Computed values

TlAlS2 (space group I-42d) | r²SCAN | cell volume per atom 25.2 Å3/atom